Calculated properties

* gaseous Ge(OAc)2, name: bis(acetato)germanium: G0W0@ωB97X-D3(BJ)//ωB97X-D3(BJ) (remark: not checked against measurements) binding energy of occupied level 15 counted down from the HOMO, degenerate levels counted once 24.5 eV, binding energy of occupied level 16 counted down from the HOMO, degenerate levels counted once 30.4 eV, binding energy of occupied level 17 counted down from the HOMO, degenerate levels counted once 33.6 eV